Formula & Case & Method & Remark & Relative energy with respect to the ferroelectric Pca2_1 phase [meV per formula unit] \\
\hline
tetragonal (P42/nmc) Hf$_{0.75}$Zr$_{0.25}$O$_{2}$ doped with 6.25 at.% Si (cation basis) & fully relaxed Hf$_{23}$Zr$_{7}$Si$_{2}$O$_{64}$ supercell, one special quasi-random structure & HSE06 on r2SCAN+rVV10 geometries & the same calculation in r2SCAN+rVV10 missed its lab check; the tetragonal cell is distorted, and is tetragonal only on average & -19.4 \\
dual cation-doped m-ZrO$_{2}$ (P21/c) with La on 3.12% and Sc on 3.12% of cation sites and charge-compensating vacancies on 1.56% of O sites & fully relaxed Zr$_{30}$LaScO$_{63}$ supercell, one special quasi-random structure & DFT-PBEsol & not checked against measurements & -38.4 \\
antipolar orthorhombic (Pbca) Hf0.25Zr0.75O2 with Sr on 3.12% of the cation sites and compensating vacancies on 1.56% of the O sites & stress-free, one quasi-random Zr24Hf7SrO63 cell & DFT (LDA) & not checked against measurements & -13.3 \\
tetragonal (P42/nmc) ZrO$_{2}$ with N on 3.12% and Cl on 3.12% of the anion sites & Zr$_{32}$O$_{60}$N$_{2}$Cl$_{2}$ supercell, zero stress & r2SCAN+rVV10 & this method missed its lab check; the tetragonal cell is distorted, and is tetragonal only on average & 29.0 \\
Sr/W co-doped tetragonal HfO$_{2}$ (P42/nmc) with 3.12% Sr and 3.12% W on the cation sites & fully relaxed Hf$_{30}$SrWO$_{64}$ supercell, one special quasi-random structure & DFT (LDA) & the same calculation in r2SCAN+rVV10 missed its lab check; the tetragonal cell is distorted, and is tetragonal only on average & 37.2 \\
Sr/Nb co-doped tetragonal HfO$_{2}$ (P42/nmc) with 3.12% Sr and 6.25% Nb on the cation sites & fully relaxed Hf$_{29}$Nb$_{2}$SrO$_{64}$ supercell, one special quasi-random structure & HSE06 on r2SCAN+rVV10 geometries & the same calculation in r2SCAN+rVV10 missed its lab check; the tetragonal cell is distorted, and is tetragonal only on average & 38.8 \\
nonpolar orthorhombic Pbcn Hf$_{0.5}$Zr$_{0.5}$O$_{2}$ co-doped with 6.25% Al on the cation sublattice and 3.12% Cl on the anion sublattice & fully relaxed Hf$_{15}$Zr$_{15}$Al$_{2}$O$_{62}$Cl$_{2}$ supercell, one special quasi-random structure & DFT-PBEsol & not checked against measurements & 39.4 \\
antipolar orthorhombic (Pbca) Hf0.25Zr0.75O2 with Ga on 6.25% of the cation sites and compensating vacancies on 1.56% of the O sites & stress-free, one quasi-random Zr23Hf7Ga2O63 cell & r2SCAN+rVV10 & not checked against measurements & 0.8 \\
Sr,W co-doped antipolar orthorhombic Pbca Hf$_{0.5}$Zr$_{0.5}$O$_{2}$ with 3.12% Sr and 3.12% W on the cation sites & fully relaxed Hf$_{15}$Zr$_{15}$SrWO$_{64}$ supercell, one special quasi-random structure & HSE06 on r2SCAN+rVV10 geometries & not checked against measurements & -9.9 \\
monoclinic (P21/c) HfO2 with K on 6.25% of the cation sites and compensating vacancies on 4.69% of the O sites & stress-free, one quasi-random Hf30K2O61 cell & DFT (LDA) & not checked against measurements; the polar phase is strongly distorted & -36.1 \\
C-substituted t-phase Hf$_{0.5}$Zr$_{0.5}$O$_{2}$ (space group P42/nmc), 1.56% of anion sites C, 1.56% of O sites vacant for charge compensation & fully relaxed Hf$_{16}$Zr$_{16}$CO$_{62}$ supercell, one special quasi-random structure & DFT-r2SCAN & the same calculation in r2SCAN+rVV10 missed its lab check & 28.9 \\
La,V co-doped antipolar orthorhombic Pbca ZrO$_{2}$ with 9.38% La and 9.38% V on the cation sites & fully relaxed Zr$_{26}$La$_{3}$V$_{3}$O$_{64}$ supercell, one special quasi-random structure & HSE06 on r2SCAN+rVV10 geometries & not checked against measurements; the polar phase is strongly distorted & 57.2 \\
antipolar Pbca HfO$_{2}$ co-doped with 6.25% Y on the cation sublattice and 3.12% H on the anion sublattice & fully relaxed Hf$_{30}$Y$_{2}$O$_{62}$H$_{2}$ supercell, one special quasi-random structure & DFT-PBEsol & not checked against measurements & -12.9 \\
tetragonal (P42/nmc) ZrO$_{2}$:La,Cl with La at a cation-site fraction of 6.25% and Cl at an anion-site fraction of 3.12% & fully relaxed Zr$_{30}$La$_{2}$O$_{62}$Cl$_{2}$ supercell, one special quasi-random structure & HSE06 on r2SCAN+rVV10 geometries & the same calculation in r2SCAN+rVV10 missed its lab check; the tetragonal cell is distorted, and is tetragonal only on average & 12.2 \\
Mg/Ta co-substituted HfO$_{2}$ (monoclinic, P21/c) with cation fractions of 3.12% and 6.25%, respectively & fully relaxed Hf$_{29}$Ta$_{2}$MgO$_{64}$ supercell, one special quasi-random structure & DFT-r2SCAN & not checked against measurements & -60.3 \\
monoclinic (P21/c) ZrO2 with Ba on 3.12% of the cation sites and W on 3.12% of the cation sites & stress-free, one quasi-random Zr30BaWO64 cell & DFT-PBEsol & not checked against measurements & -40.1 \\
tetragonal (P42/nmc) Hf$_{0.25}$Zr$_{0.75}$O$_{2}$ doped with 3.12 at.% Ti (cation basis) & fully relaxed Zr$_{24}$Hf$_{7}$TiO$_{64}$ supercell, one special quasi-random structure & DFT-r2SCAN & the same calculation in r2SCAN+rVV10 missed its lab check & 35.6 \\
Ba/W co-doped tetragonal Hf$_{0.5}$Zr$_{0.5}$O$_{2}$ (P42/nmc) with 6.25% Ba and 6.25% W on the cation sites & fully relaxed Hf$_{14}$Zr$_{14}$Ba$_{2}$W$_{2}$O$_{64}$ supercell, one special quasi-random structure & r2SCAN+rVV10 & this method missed its lab check; the tetragonal cell is distorted, and is tetragonal only on average & -18.6 \\
monoclinic (P21/c) Hf0.75Zr0.25O2 with Mg on 6.25% of the cation sites and compensating vacancies on 3.12% of the O sites & stress-free, one quasi-random Hf23Zr7Mg2O62 cell & HSE06 on r2SCAN+rVV10 geometries & not checked against measurements & -69.1 \\
antipolar orthorhombic (Pbca) Hf0.75Zr0.25O2 with Ba on 6.25% of the cation sites and compensating vacancies on 3.12% of the O sites & stress-free, one quasi-random Hf23Zr7Ba2O62 cell & r2SCAN+rVV10 & not checked against measurements & -30.0 \\
antipolar Pbca Hf$_{0.5}$Zr$_{0.5}$O$_{2}$ co-doped with 12.5% Gd on the cation sublattice and 6.25% F on the anion sublattice & fully relaxed Hf$_{14}$Zr$_{14}$Gd$_{4}$O$_{60}$F$_{4}$ supercell, one special quasi-random structure & r2SCAN+rVV10 & not checked against measurements & -12.4 \\
monoclinic (P21/c) HfO2 with La on 12.5% of the cation sites and compensating vacancies on 3.12% of the O sites, with the dopants filling adjacent cation planes in turn, normal to the polar phase's a axis & stress-free, Hf28La4O62 cell & DFT (LDA) & not checked against measurements & -22.3 \\
Ba/Nb co-doped tetragonal ZrO$_{2}$ (P42/nmc) with 3.12% Ba and 6.25% Nb on the cation sites & fully relaxed Zr$_{29}$Nb$_{2}$BaO$_{64}$ supercell, one special quasi-random structure & DFT-r2SCAN & the same calculation in r2SCAN+rVV10 missed its lab check & 16.5 \\
tetragonal (P42/nmc) HfO2 with Y on 3.12% of the cation sites and H on 1.56% of the anion sites & stress-free, one quasi-random Hf31YO63H cell & HSE06 on r2SCAN+rVV10 geometries & the same calculation in r2SCAN+rVV10 missed its lab check & 71.4 \\
vacancy-compensated Gd-doped Hf$_{0.25}$Zr$_{0.75}$O$_{2}$ (monoclinic, P21/c) with 12.5% Gd on cation sites and 3.12% vacancies on O sites & fully relaxed Zr$_{21}$Hf$_{7}$Gd$_{4}$O$_{62}$ supercell, one special quasi-random structure & DFT-r2SCAN & not checked against measurements; the polar phase is strongly distorted; a more distorted form of the stress-free polar phase is lower & -47.9 \\
Ca/Ta co-doped tetragonal HfO$_{2}$ (P42/nmc) with 3.12% Ca and 6.25% Ta on the cation sites & fully relaxed Hf$_{29}$Ta$_{2}$CaO$_{64}$ supercell, one special quasi-random structure & DFT (LDA) & the same calculation in r2SCAN+rVV10 missed its lab check; the tetragonal cell is distorted, and is tetragonal only on average & 47.5 \\
Ga,V co-doped antipolar orthorhombic Pbca Hf$_{0.5}$Zr$_{0.5}$O$_{2}$ with 9.38% Ga and 9.38% V on the cation sites & fully relaxed Hf$_{13}$Zr$_{13}$Ga$_{3}$V$_{3}$O$_{64}$ supercell, one special quasi-random structure & HSE06 on r2SCAN+rVV10 geometries & not checked against measurements & 58.6 \\
Sc/P co-doped orthorhombic Pbcn HfO$_{2}$ with 9.38% Sc and 9.38% P on the cation sites & fully relaxed Hf$_{26}$Sc$_{3}$P$_{3}$O$_{64}$ supercell, one special quasi-random structure & HSE06 on r2SCAN+rVV10 geometries & not checked against measurements & 39.0 \\
m-phase HfO$_{2}$ (P21/c), Sr dopant at 3.12% of cation sites, O vacancies at 1.56% (charge-compensating) and 3.12% (uncompensated) of O sites & fully relaxed Hf$_{31}$SrO$_{61}$ supercell, one special quasi-random structure & DFT-r2SCAN & not checked against measurements & -39.3 \\
Y/V co-substituted Hf$_{0.5}$Zr$_{0.5}$O$_{2}$ (monoclinic, P21/c) with cation fractions of 9.38% and 9.38%, respectively & fully relaxed Hf$_{13}$Zr$_{13}$Y$_{3}$V$_{3}$O$_{64}$ supercell, one special quasi-random structure & DFT-r2SCAN & not checked against measurements; the polar phase is strongly distorted & -19.2 \\
Sc,P co-doped antipolar orthorhombic Pbca Hf$_{0.5}$Zr$_{0.5}$O$_{2}$ with 6.25% Sc and 6.25% P on the cation sites & fully relaxed Hf$_{14}$Zr$_{14}$Sc$_{2}$P$_{2}$O$_{64}$ supercell, one special quasi-random structure & DFT-PBEsol & not checked against measurements & 18.2 \\
Pbca ZrO$_{2}$ with 6.25% Al on the cation sublattice, charge-compensating vacancies on 1.56% of O sites and plane-by-plane dopant filling of adjacent cation planes perpendicular to the polar phase's c axis & Zr$_{30}$Al$_{2}$O$_{63}$ supercell, zero stress & r2SCAN+rVV10 & not checked against measurements & 1.9 \\